Simulation summary

Task: estimate the HSE06 result for a Moᵢ center in GaAlSb₂ (P4̄m2, no. 115) (an ordered alloy) (remark: a lower state may be missing; this method missed its lab check on levels).
Answer: zero-phonon line (ZPL) for electron capture at q = +1 0.60 eV, reorganisation energy λ for electron capture by a centre of charge +1 0.10 eV, mean energy of the phonons coupled to electron capture by a center of charge +1 24 meV, Huang–Rhys factor S (lower bound, electron capture, q = +1) 4.0, classical NMP barrier (e⁻ capture, initial charge state +1) 0.66 eV and emission peak energy for radiative electron capture in charge state +1 0.50 eV

Q: What does r2SCAN with HSE06 band edges give for Na on Si's site in HfSiO4 (I41/amd) (remark: an unsure finite-size correction)?
A: The zero-phonon line (ZPL) for electron capture at q = -2 is 4.58 eV, the reorganisation energy λ for electron capture by a centre of charge -2 is 1.62 eV, the mean energy of the phonons coupled to electron capture by a center of charge -2 is 74 meV, the classical NMP barrier (e⁻ capture, initial charge state -2) is 1.35 eV and the FWHM at 300 K of the luminescence from electron capture by a centre of charge -2 is 0.86 eV.

Q: What does HSE06 give for a Bi_B center in cubic BAs (F4̄3m, no. 216)?
A: The zero-phonon line (ZPL) for hole capture at q = 0 is 1.13 eV.

Q: What does HSE06 give for Ru on Dy's site in Dy2O3 (Ia-3) (on the 8a site with 6 O neighbours at a mean 2.28 Å)?
A: The zero-phonon line (ZPL) for hole capture at q = 0 is 2.90 eV, the lattice relaxation energy for hole capture by the 0 charge state is 0.91 eV, the mean phonon energy Eph for capture of a hole by the 0 charge state is 65 meV, the lower bound on the electron–phonon coupling strength (Huang–Rhys S) for hole capture at defect charge 0 is 14.0, the classical hole capture barrier from the configuration coordinate diagram (initial charge 0) is 1.08 eV and the PL peak position for radiative hole capture by the 0 charge state is 1.99 eV.

Q: What does DD-RSH-CAM give for a W_Al center in InAl₃As₄ (P4̄3m, no. 215) (an ordered alloy)?
A: The zero-phonon line (ZPL) for hole capture at q = 0 is 1.16 eV, the lattice relaxation energy for hole capture by the 0 charge state is 0.18 eV, the mean phonon energy Eph for capture of a hole by the 0 charge state is 29 meV, the lower bound on the electron–phonon coupling strength (Huang–Rhys S) for hole capture at defect charge 0 is 6.2, the classical hole capture barrier from the configuration coordinate diagram (initial charge 0) is 1.31 eV and the PL peak position for radiative hole capture by the 0 charge state is 0.98 eV.

Q: What does HSE06 give for interstitial Fe in wurtzite CdSe (P63mc) (remark: a lower state may be missing; this method missed its lab check on levels)?
A: The zero-phonon line (ZPL) for hole capture at q = +1 is 1.20 eV, the lattice relaxation energy for hole capture by the +1 charge state is 0.45 eV, the mean phonon energy Eph for capture of a hole by the +1 charge state is 18 meV, the lower bound on the electron–phonon coupling strength (Huang–Rhys S) for hole capture at defect charge +1 is 24.9, the classical hole capture barrier from the configuration coordinate diagram (initial charge +1) is 0.31 eV and the PL peak position for radiative hole capture by the +1 charge state is 0.75 eV.

Task: estimate the HSE06 result for a Co_Cd center in Mg₃CdTe₄ (P4̄3m, no. 215) (an ordered alloy) (remark: this method missed its lab check on levels).
Answer: zero-phonon line (ZPL) for hole capture at q = -1 2.29 eV, lattice relaxation energy for hole capture by the -1 charge state 0.20 eV, mean phonon energy Eph for capture of a hole by the -1 charge state 30 meV, lower bound on the electron–phonon coupling strength (Huang–Rhys S) for hole capture at defect charge -1 6.6, classical hole capture barrier from the configuration coordinate diagram (initial charge -1) 5.53 eV and PL peak position for radiative hole capture by the -1 charge state 2.09 eV

Q: What does DD-RSH-CAM give for As on Mg's site in MgZn7Se8 (F-43m) (an ordered alloy)?
A: The zero-phonon line (ZPL) for hole capture at q = 0 is 2.19 eV, the lattice relaxation energy for hole capture by the 0 charge state is 0.88 eV, the mean phonon energy Eph for capture of a hole by the 0 charge state is 13 meV, the lower bound on the electron–phonon coupling strength (Huang–Rhys S) for hole capture at defect charge 0 is 65.5, the classical hole capture barrier from the configuration coordinate diagram (initial charge 0) is 0.49 eV and the PL peak position for radiative hole capture by the 0 charge state is 1.31 eV.

Q: What does r2SCAN with HSE06 band edges give for Na on In's site in InAl3P4 (P-43m) (an ordered alloy)?
A: The zero-phonon line (ZPL) for electron capture at q = -1 is 1.26 eV, the reorganisation energy λ for electron capture by a centre of charge -1 is 0.13 eV and the FWHM at 300 K of the luminescence from electron capture by a centre of charge -1 is 0.20 eV.

Q: What does r2SCAN+rVV10 with HSE06 band edges give for Rh on Cd's site in zinc-blende CdTe (F-43m)?
A: The zero-phonon line (ZPL) for electron capture at q = +1 is 1.28 eV, the reorganisation energy λ for electron capture by a centre of charge +1 is 0.14 eV, the mean energy of the phonons coupled to electron capture by a center of charge +1 is 16 meV, the Huang–Rhys factor S (lower bound, electron capture, q = +1) is 8.7, the classical NMP barrier (e⁻ capture, initial charge state +1) is 2.32 eV and the FWHM at 300 K of the luminescence from electron capture by a centre of charge +1 is 0.20 eV.

Q: What does DD-RSH-CAM give for a Pdᵢ center in alpha-GeSe (Pnma, no. 62) (remark: a lower state may be missing; a charge may not be stable; this method missed its lab check on levels)?
A: The zero-phonon line (ZPL) for electron capture at q = +1 is 0.91 eV.

Task: estimate the HSE06 result for a Tiᵢ center in Al₄Sb₃As (P4̄3m, no. 215) (an ordered alloy) (remark: a lower state may be missing; this method missed its lab check on levels).
Answer: zero-phonon line (ZPL) for electron capture at q = +2 0.99 eV, reorganisation energy λ for electron capture by a centre of charge +2 0.09 eV, emission peak energy for radiative electron capture in charge state +2 0.90 eV and FWHM at 300 K of the luminescence from electron capture by a centre of charge +2 0.16 eV

Q: What does r2SCAN+rVV10 with HSE06 band edges give for interstitial P in rhombohedral Bi2Se3 (R-3m) (remark: a lower state may be missing; an unsure finite-size correction; this method missed its lab check on levels)?
A: The zero-phonon line (ZPL) for electron capture at q = +5 is 0.51 eV.